[BEEF-vdW] Ba2GeO4 (dibarium germanate) (I4/mmm, No. 139): reflectance at 589 nm = 15.02 %, refractive index at 589 nm = 2.265, extinction coefficient at 589 nm = 0.000, refractive index at 193 nm = 2.340, extinction coefficient at 193 nm = 0.950 [measured: Ba2GeO4 (orthorhombic, Pnma): refractive index 1.83 (at 589 nm, least principal value)]
[HSE06+BSE] AlB4N5 (Imm2): reflectance at 589 nm = 12.81 %, refractive index at 589 nm = 2.115
[HSE06+BSE] cubic perovskite strontium titanium trioxide, +3% shear strain between [001] and [110]: reflectance at 589 nm = 19.02 %, refractive index at 589 nm = 2.547 [measured: unstrained SrTiO3 (cubic, Pm-3m): refractive index 2.38 (at 656.3 nm)]
[GGA-PBEsol] TaSi2 (tantalum disilicide) (Pnma, No. 62): reflectance at 589 nm = 40.27 %, refractive index at 589 nm = 3.900, extinction coefficient at 589 nm = 1.451, refractive index at 193 nm = 1.906, extinction coefficient at 193 nm = 3.551 [measured: TaSi2 (P6222): refractive index 3.607]
[GGA-PBEsol] Au3InSb2 (Cmcm), +2% uniaxial strain along [100], other dimensions held: reflectance at 589 nm = 77.14 %, refractive index at 589 nm = 1.788, extinction coefficient at 589 nm = 4.850, refractive index at 193 nm = 0.934, extinction coefficient at 193 nm = 1.802
[GGA-PBEsol] Ti2Co3Ni2Al3 (P4mm, No. 99), at 2 GPa: reflectance at 589 nm = 49.87 %, refractive index at 589 nm = 3.153, extinction coefficient at 589 nm = 2.813, refractive index at 193 nm = 1.535, extinction coefficient at 193 nm = 2.280
[r²SCAN] Pd4Cu5 (C2/m, No. 12), on the lattice of Pd4Ag5: reflectance at 589 nm = 58.74 %, refractive index at 589 nm = 2.080, extinction coefficient at 589 nm = 3.268, refractive index at 193 nm = 1.019, extinction coefficient at 193 nm = 1.379
[N12] Ta2TiWCo8 (P-4m2, No. 115), at 6 GPa: reflectance at 589 nm = 60.50 %, refractive index at 589 nm = 2.992, extinction coefficient at 589 nm = 3.790, refractive index at 193 nm = 0.950, extinction coefficient at 193 nm = 2.480
[HSE06+BSE] AlBiO3 (C2/m, No. 12), -2% biaxial strain in the (001) plane: reflectance at 589 nm = 17.56 %, refractive index at 589 nm = 2.443
[GGA-PBEsol] Lu3ScSb4 (Pm-3m, No. 221): reflectance at 589 nm = 44.56 %, refractive index at 589 nm = 3.602, refractive index at 193 nm = 1.529, extinction coefficient at 193 nm = 2.122
[r²SCAN] Ge5S2SeTe2 (I4mm, No. 107): reflectance at 589 nm = 61.00 %, extinction coefficient at 589 nm = 4.005, refractive index at 193 nm = 1.113, extinction coefficient at 193 nm = 2.103
[r²SCAN] NiPt (Amm2): reflectance at 589 nm = 67.73 %, refractive index at 589 nm = 2.581, extinction coefficient at 589 nm = 4.379, refractive index at 193 nm = 1.287, extinction coefficient at 193 nm = 1.609